Computed values

[rev-vdW-DF2] reaction AlH2(N(CH3)2)* → AlH2* + N(CH3)2* on Al/Cu-terminated θ-CuAl2(101): Al–N distance in the transition state, breaking bond = 3.10 angstrom, abs(ν_imag) at the TS, rigid slab = 158 1/cm, net Bader charge on the adsorbate in the activated complex = -0.48 e, ZPE correction to E_a,fwd = -0.06 eV